Calculated properties

crystal; system; method; remark; number of broken back bonds per cell
HCl/hydroxylated m-ZrO₂(1̄11), θ(HCl) = 6.0 nm⁻², bridging OH before adsorption 4.5 nm⁻²; 1.33 nm² surface cell; r2SCAN+rVV10; a rebuilt layer, which a real surface needn't reach; 6